{"compound": "2H-WTe2", "space_group": "P63/mmc", "system": "sheet, 1 layer", "method": "DFT (PBE)", "electron affinity [eV]": 3.6}
{"compound": "w-AlN", "system": "(10-10) surface plane, t_film = 16.2 Å", "method": "DFT (PBEsol)", "electron affinity [eV]": 2.9, "measured": "AlN (wurtzite, P63mc): electron affinity 1.9 eV (298 K)"}